[r2SCAN ΔSCF on r2SCAN+rVV10 geometries] TMS-functionalized α-cristobalite SiO2(101) with 2.4 O-TMS and 2.4 OH per nm², S atom (bonded to O of the surface; accepting 2 H bonds from O) of adsorbed atomic S, coverage 0.61 per nm² (remark: not checked against measurements; one of several forms of this termination; at best metastable, as a reacted form is lower): S 2p3/2 initial-state shift vs. S bound to 2 H in H2S(g) = -0.45 eV